Q: What does optB88-vdW//rev-vdW-DF2 give for Zn-covered Ni(111) surface (atomic Zn adlayer) (0.85 nm² of surface per periodic cell) (remark: not checked against measurements)?
A: The mean energy of adsorption per adsorbed species at 1.2 nm⁻² (more negative = stronger binding, zero = unbound) is -1.49 eV, the mean energy of adsorption per adsorbed species at 11.8 nm⁻² (more negative = stronger binding, zero = unbound) is -1.60 eV, the mean energy of adsorption per adsorbed species at 14.2 nm⁻² (more negative = stronger binding, zero = unbound) is -1.61 eV, the mean energy of adsorption per adsorbed species at 16.5 nm⁻² (more negative = stronger binding, zero = unbound) is -1.56 eV and the mean energy of adsorption per adsorbed species at 18.9 nm⁻² (more negative = stronger binding, zero = unbound) is -1.53 eV.

Q: What does rev-vdW-DF2 give for CH3-covered Mo(111) (1.2 nm² of surface per periodic cell)?
A: The mean energy of adsorption per adsorbed species at 0.8 nm⁻² (more negative = stronger binding, zero = unbound) is -2.44 eV, the mean energy of adsorption per adsorbed species at 3.3 nm⁻² (more negative = stronger binding, zero = unbound) is -2.48 eV, the mean energy of adsorption per adsorbed species at 5.8 nm⁻² (more negative = stronger binding, zero = unbound) is -2.46 eV, the mean energy of adsorption per adsorbed species at 7.5 nm⁻² (more negative = stronger binding, zero = unbound) is -2.39 eV, the mean energy of adsorption per adsorbed species at 9.2 nm⁻² (more negative = stronger binding, zero = unbound) is -2.23 eV and the mean energy of adsorption per adsorbed species at 10.0 nm⁻² (more negative = stronger binding, zero = unbound) is -2.11 eV.

Q: What does rev-vdW-DF2 give for an adlayer of CH3 on Co/Si-terminated CoSi(100) (1.17 nm² cell) (remark: not checked against measurements; the surface itself rearranges; lies above a mixture of thinner and denser layers in rev-vdW-DF2)?
A: The mean energy of adsorption per adsorbed species at 12.8 nm⁻² (more negative = stronger binding, zero = unbound) is -1.15 eV.

Q: What does optB88-vdW//rev-vdW-DF2 give for the NO adlayer on the Si-terminated Mo5Si3(110) surface (1.01 nm² of surface per periodic cell) (remark: not checked against measurements; the surface itself rearranges)?
A: The mean energy of adsorption per adsorbed species at 9.9 nm⁻² (more negative = stronger binding, zero = unbound) is -2.01 eV and the mean energy of adsorption per adsorbed species at 10.9 nm⁻² (more negative = stronger binding, zero = unbound) is -1.95 eV.

Task: estimate the RPBE//rev-vdW-DF2 result for an adlayer of PhEt on Ru(10-15) (1.69 nm² cell, PhEt: ethylbenzene) (remark: not checked against measurements).
Answer: mean energy of adsorption per adsorbed species at 0.6 nm⁻² (more negative = stronger binding, zero = unbound) -0.89 eV, mean energy of adsorption per adsorbed species at 1.2 nm⁻² (more negative = stronger binding, zero = unbound) -0.57 eV, mean energy of adsorption per adsorbed species at 1.8 nm⁻² (more negative = stronger binding, zero = unbound) -0.50 eV and mean energy of adsorption per adsorbed species at 2.4 nm⁻² (more negative = stronger binding, zero = unbound) -0.34 eV

Q: What does RPBE//rev-vdW-DF2 give for the CH3 overlayer on C54 TiSi2(131) (mixed Si/Ti termination, a < b < c) (1.11 nm² of surface per periodic cell) (remark: not checked against measurements; the surface itself rearranges)?
A: The mean energy of adsorption per adsorbed species at 10.0 nm⁻² (more negative = stronger binding, zero = unbound) is -1.29 eV and the mean energy of adsorption per adsorbed species at 10.9 nm⁻² (more negative = stronger binding, zero = unbound) is -1.12 eV.

Q: What does r2SCAN+rVV10//rev-vdW-DF2 give for an adlayer of AlCl on Co(0001) (0.85 nm² cell) (remark: not checked against measurements)?
A: The mean energy of adsorption per adsorbed species at 1.2 nm⁻² (more negative = stronger binding, zero = unbound) is -3.07 eV.

Task: estimate the RPBE//rev-vdW-DF2 result for an adlayer of CH3 on W(110) (1.14 nm² cell) (remark: at best metastable in rev-vdW-DF2; a forced packing, past saturation).
Answer: mean energy of adsorption per adsorbed species at 14.1 nm⁻² (more negative = stronger binding, zero = unbound) -0.54 eV

Q: What does RPBE//rev-vdW-DF2 give for AlCl-covered Ir(111) (1.03 nm² of surface per periodic cell) (remark: not checked against measurements; lies above a mixture of thinner and denser layers in rev-vdW-DF2)?
A: The mean energy of adsorption per adsorbed species at 2.9 nm⁻² (more negative = stronger binding, zero = unbound) is -3.11 eV, the mean energy of adsorption per adsorbed species at 3.9 nm⁻² (more negative = stronger binding, zero = unbound) is -3.03 eV, the mean energy of adsorption per adsorbed species at 4.8 nm⁻² (more negative = stronger binding, zero = unbound) is -3.01 eV and the mean energy of adsorption per adsorbed species at 6.8 nm⁻² (more negative = stronger binding, zero = unbound) is -3.03 eV.

Task: estimate the optB88-vdW//rev-vdW-DF2 result for the CH3 adlayer on the Si-terminated (10-11) surface of hexagonal MoSi2 (1.07 nm² of surface per periodic cell) (remark: not checked against measurements; the surface itself rearranges; at best metastable in rev-vdW-DF2).
Answer: mean energy of adsorption per adsorbed species at 12.2 nm⁻² (more negative = stronger binding, zero = unbound) -1.78 eV

Task: estimate the rev-vdW-DF2 result for CH3 adsorbed on Al/Co-terminated CoAl(110) (0.91 nm² of surface per periodic cell) (remark: not checked against measurements).
Answer: mean energy of adsorption per adsorbed species at 1.1 nm⁻² (more negative = stronger binding, zero = unbound) -2.30 eV, mean energy of adsorption per adsorbed species at 3.3 nm⁻² (more negative = stronger binding, zero = unbound) -2.30 eV, mean energy of adsorption per adsorbed species at 4.4 nm⁻² (more negative = stronger binding, zero = unbound) -2.30 eV, mean energy of adsorption per adsorbed species at 6.6 nm⁻² (more negative = stronger binding, zero = unbound) -2.06 eV, mean energy of adsorption per adsorbed species at 7.7 nm⁻² (more negative = stronger binding, zero = unbound) -1.97 eV and mean energy of adsorption per adsorbed species at 8.8 nm⁻² (more negative = stronger binding, zero = unbound) -1.88 eV

Task: estimate the rev-vdW-DF2 result for an adlayer of tmeda on Ni/Si-terminated NiSi(111) (1.16 nm² cell, tmeda: tetramethylethylenediamine) (remark: not checked against measurements).
Answer: mean energy of adsorption per adsorbed species at 0.9 nm⁻² (more negative = stronger binding, zero = unbound) -1.73 eV, mean energy of adsorption per adsorbed species at 1.7 nm⁻² (more negative = stronger binding, zero = unbound) -1.40 eV and mean energy of adsorption per adsorbed species at 2.6 nm⁻² (more negative = stronger binding, zero = unbound) -1.30 eV

Q: What does r2SCAN+rVV10//rev-vdW-DF2 give for the CO adlayer on the Si-terminated NbSi2(10-12) surface (1.53 nm² of surface per periodic cell) (remark: not checked against measurements; the surface itself rearranges; at best metastable in rev-vdW-DF2; a forced packing, past saturation)?
A: The mean energy of adsorption per adsorbed species at 13.7 nm⁻² (more negative = stronger binding, zero = unbound) is -0.64 eV.

Task: estimate the optB88-vdW//rev-vdW-DF2 result for an adlayer of chd on Rh(111) (1.57 nm² cell, chd: 1,3-cyclohexadiene) (remark: not checked against measurements).
Answer: mean energy of adsorption per adsorbed species at 0.6 nm⁻² (more negative = stronger binding, zero = unbound) -2.36 eV, mean energy of adsorption per adsorbed species at 1.3 nm⁻² (more negative = stronger binding, zero = unbound) -2.32 eV, mean energy of adsorption per adsorbed species at 1.9 nm⁻² (more negative = stronger binding, zero = unbound) -2.30 eV and mean energy of adsorption per adsorbed species at 2.5 nm⁻² (more negative = stronger binding, zero = unbound) -2.24 eV

Q: What does r2SCAN+rVV10//rev-vdW-DF2 give for an adlayer of CH3 on Si-terminated MnP-type RhSi(011) (axes b < a < c) (1.58 nm² cell) (remark: not checked against measurements)?
A: The mean energy of adsorption per adsorbed species at 8.8 nm⁻² (more negative = stronger binding, zero = unbound) is -2.04 eV and the mean energy of adsorption per adsorbed species at 10.1 nm⁻² (more negative = stronger binding, zero = unbound) is -1.94 eV.

Task: estimate the rev-vdW-DF2 result for an adlayer of chd on Al-terminated RuAl(100) (1.07 nm² cell, chd: 1,3-cyclohexadiene) (remark: not checked against measurements; a forced packing, past saturation).
Answer: mean energy of adsorption per adsorbed species at 3.7 nm⁻² (more negative = stronger binding, zero = unbound) -0.93 eV

Q: What does optB88-vdW//rev-vdW-DF2 give for an adlayer of vtms on Cu(111) (0.9 nm² cell, vtms: vinyltrimethylsilane, SiC5H12) (remark: not checked against measurements; at best metastable in rev-vdW-DF2)?
A: The mean energy of adsorption per adsorbed species at 3.3 nm⁻² (more negative = stronger binding, zero = unbound) is -0.48 eV.

Q: What does RPBE//rev-vdW-DF2 give for NO adsorbed on Al/Ni-terminated NiAl(110) (0.94 nm² of surface per periodic cell) (remark: not checked against measurements; at best metastable in rev-vdW-DF2)?
A: The mean energy of adsorption per adsorbed species at 12.8 nm⁻² (more negative = stronger binding, zero = unbound) is -0.77 eV.

Task: estimate the rev-vdW-DF2 result for adsorbed NH3 on the Ni-terminated (100) surface of δ-Ni2Si (axis setting b < a < c) (1.05 nm² of surface per periodic cell) (remark: not checked against measurements).
Answer: mean energy of adsorption per adsorbed species at 1.0 nm⁻² (more negative = stronger binding, zero = unbound) -1.23 eV, mean energy of adsorption per adsorbed species at 1.9 nm⁻² (more negative = stronger binding, zero = unbound) -1.15 eV, mean energy of adsorption per adsorbed species at 2.9 nm⁻² (more negative = stronger binding, zero = unbound) -1.04 eV, mean energy of adsorption per adsorbed species at 3.8 nm⁻² (more negative = stronger binding, zero = unbound) -0.94 eV, mean energy of adsorption per adsorbed species at 4.8 nm⁻² (more negative = stronger binding, zero = unbound) -0.82 eV and mean energy of adsorption per adsorbed species at 5.7 nm⁻² (more negative = stronger binding, zero = unbound) -0.73 eV

Q: What does RPBE//rev-vdW-DF2 give for CH3 adsorbed on N/Ti-terminated TiN(100) (1.07 nm² of surface per periodic cell) (remark: not checked against measurements)?
A: The mean energy of adsorption per adsorbed species at 9.3 nm⁻² (more negative = stronger binding, zero = unbound) is -0.83 eV and the mean energy of adsorption per adsorbed species at 10.2 nm⁻² (more negative = stronger binding, zero = unbound) is -0.64 eV.

Task: estimate the r2SCAN+rVV10//rev-vdW-DF2 result for an adlayer of CH3 on Al/Rh-terminated RhAl(110) (1.01 nm² cell) (remark: not checked against measurements; a forced packing, past saturation).
Answer: mean energy of adsorption per adsorbed species at 11.9 nm⁻² (more negative = stronger binding, zero = unbound) -1.20 eV

Task: estimate the optB88-vdW//rev-vdW-DF2 result for CO adlayer on the Al-terminated θ-CuAl2(001) surface (1.46 nm² of surface per periodic cell) (remark: not checked against measurements; the surface itself rearranges; at best metastable in rev-vdW-DF2; lies above a mixture of thinner and denser layers in rev-vdW-DF2).
Answer: mean energy of adsorption per adsorbed species at 8.2 nm⁻² (more negative = stronger binding, zero = unbound) -0.92 eV and mean energy of adsorption per adsorbed species at 13.7 nm⁻² (more negative = stronger binding, zero = unbound) -0.63 eV

Q: What does optB88-vdW//rev-vdW-DF2 give for an adlayer of NO on Si-terminated Mo3Si(110) (1.35 nm² cell) (remark: not checked against measurements; at best metastable in rev-vdW-DF2; a forced packing, past saturation; lies above a mixture of thinner and denser layers in rev-vdW-DF2; a structure isn't fully relaxed)?
A: The mean energy of adsorption per adsorbed species at 14.8 nm⁻² (more negative = stronger binding, zero = unbound) is -1.51 eV.

Q: What does optB88-vdW//rev-vdW-DF2 give for an adlayer of CO on Si-terminated IrSi(011) (axes b < a < c) (1.57 nm² cell) (remark: not checked against measurements; the surface itself rearranges; a forced packing, past saturation)?
A: The mean energy of adsorption per adsorbed species at 14.0 nm⁻² (more negative = stronger binding, zero = unbound) is -0.65 eV.